DFT results

orthorhombic calcium orthostannate in No. 55; r²SCAN; theoretical density: 4.79 g/cm^3; energy relative to competing phases: -26 meV per atom; cohesive energy (E_coh): 5.42 eV atom⁻¹
Im3̄m Ta(110) grown on Cmcm ZrTe₅(010); r²SCAN+rVV10; ideal work of separation (W_sep): 1.59 J m⁻²; minimum interfacial distance: 2.69 Å; contact potential difference (CPD): 0.508 eV
P3̄m1 HfSe₂(0001)/P4₂/mnm MgF₂(110) stack; r²SCAN+rVV10 with HSE06 band edges; band offset VBM(HfSe₂) − VBM(MgF₂): 5.53 eV; band offset CBM(HfSe₂) − CBM(MgF₂): -3.11 eV
OsSi/a-HfO₂ stack; r²SCAN (remark: a learned potential made the glass); workfunction of the detached gate metal: 4.77 eV; unrelaxed work of separation: 1.84 J m⁻²
Fm-3m Au(110) on Cmcm BaCu4S3(011), fit 2; r²SCAN+rVV10 with HSE06 band edges (remark: this method failed a lab check: a barrier's change between two metals on one substrate); n-type barrier height: 0.364 eV; p-type barrier height: 0.502 eV
W/Si(111) interface; r²SCAN with HSE06 band edges; n-type barrier height: 0.542 eV; p-type barrier height: 0.577 eV [expt.: W on Si: Schottky barrier for electrons = 0.67 eV (300 K, chemically prepared surface, I-V), Schottky barrier for holes = 0.45 eV (p-type)]
Ga4BiAs3 in P-43m; r²SCAN+rVV10; theoretical density: 6.02 g/cm^3; energy relative to competing phases: 57 meV per atom; cohesive energy (E_coh): 3.26 eV atom⁻¹; electronic density of states at the Fermi level N(EF): 0.00 per eV per atom
GeS/GaSe vdW heterojunction; r²SCAN+rVV10; binding energy Eb: 15.3 meV Å⁻²; d_interlayer: 3.39 Å; interfacial dipole: 0.0931 eV
I4/mcm Ta2Si(211) on Pmn21 Cu2ZnSiS4(110); r²SCAN+rVV10; minimum interfacial distance: 2.29 Å; interfacial dipole: -0.135 eV
P63/mmc MoS2(0001) on Fm-3m PbTe(100); r²SCAN+rVV10 with HSE06 band edges; band offset VBM(MoS₂) − VBM(PbTe): -0.823 eV; band offset CBM(MoS₂) − CBM(PbTe): 0.238 eV
Pnma NiGe(001) on R-3c Al2O3(01-12); r²SCAN+rVV10 with HSE06 band edges (remark: this method failed a lab check: a barrier's change between two metals on one substrate); n-type barrier height: 3.72 eV; p-type barrier height: 4.47 eV
P3̄m1 PtS₂(0001)/P3̄m1 MgI₂(0001) stack; r²SCAN+rVV10 with HSE06 band edges; band offset VBM(PtS₂) − VBM(MgI₂): 0.832 eV; band offset CBM(PtS₂) − CBM(MgI₂): -2.11 eV
P6₃/mmc Ti₂AlN(0001)/P4/nmm BaHI(001); r²SCAN+rVV10 with HSE06 band edges (remark: this method failed a lab check: a barrier's change between two metals on one substrate); n-type barrier height: 0.874 eV; p-type barrier height: 2.62 eV
R3̄m RbLaSe₂(0001)/F4̄3m ZnTe(111)B stack, fit 2; r²SCAN+rVV10 with HSE06 band edges; band offset VBM(RbLaSe₂) − VBM(ZnTe): -1.23 eV; band offset CBM(RbLaSe₂) − CBM(ZnTe): -0.394 eV
PtSSe/GeI₂ vdW heterojunction; r²SCAN+rVV10; binding energy Eb: 12.1 meV Å⁻²; d_interlayer: 3.63 Å; interfacial dipole: 0.100 eV
P4₂/mnm MgH₂(100) grown on R3̄m Bi₂Te₃(0001); r²SCAN+rVV10; ideal work of separation (W_sep): 0.160 J m⁻²; minimum interfacial distance: 3.02 Å; interfacial dipole: 0.309 eV
F4̄3m InAs(100)/P6₃/mmc MoTe₂(0001) stack, fit 2; r²SCAN+rVV10 with HSE06 band edges; band offset VBM(InAs) − VBM(MoTe₂): 0.712 eV; band offset CBM(InAs) − CBM(MoTe₂): -0.206 eV
F-43m InP(110) on Fd-3m Ge(100), fit 2; r²SCAN+rVV10 with HSE06 band edges; band offset VBM(InP) − VBM(Ge): -0.904 eV; band offset CBM(InP) − CBM(Ge): -0.193 eV [expt.: the interface of Ge with InP: valence band offset = 0.64 eV (in size, (110) face, amorphous Ge overlayer, photoemission), conduction band offset = 0.04 eV (in size, (110) face, amorphous Ge overlayer, photoemission)]
W(110)/AlF₃(011̄2) interface; r²SCAN+rVV10 (remark: this method failed a lab check: a work of adhesion's change between two substrates); separation work: 0.590 J m⁻²; work of adhesion Wad (at most 2γ_metal): 0.586 J m⁻²; contact angle: 148 deg
monolayer WSSe (S side down) on Zr(0001); r²SCAN+rVV10 with HSE06 band edges (remark: the sheet didn't stay whole; this method failed a lab check: a barrier's change between two contacts, against spectra); n-type barrier height: 0.695 eV; p-type barrier height: 1.23 eV
Fm3̄m Pt(111) grown on R3̄c PrAlO₃(0001); r²SCAN+rVV10 (remark: this method failed a lab check: work of separation); ideal work of separation (W_sep): 1.16 J m⁻²
Fm3̄m TiN(100)/R3̄m RbDyS₂(101̄4); r²SCAN+rVV10 with HSE06 band edges (remark: this method failed a lab check: a barrier's change between two metals on one substrate; 4f levels left out); n-type barrier height: 0.515 eV; p-type barrier height: 2.63 eV
Pbam PbZrO3(011) on P63/mmc MoTe2(0001); r²SCAN+rVV10; ideal work of separation (W_sep): 0.307 J m⁻²; minimum interfacial distance: 2.91 Å; interfacial dipole: 0.0472 eV
orthorhombic CaCuGe₂ (1 0 0) in No. 63; r²SCAN; work function φ: 3.71 eV